With DFT (PBEsol), we obtain for USnS [P4/nmm] a density of states within about 0.2 eV of the Fermi level of 1.919 states/eV per atom, a spin polarisation near the Fermi level of 79.56 %, a shear modulus (Hill average) of 57.48 GPa, a Young's modulus (Hill average) of 142.8 GPa, an elastic constant C11 of 169.9 GPa and an elastic constant C12 of 120.9 GPa.
With mBEEF, we obtain for Cu8SnGe [P422] (-0.5% [110] uniaxial strain) a density of states within about 0.2 eV of the Fermi level of 0.248 states/eV per atom.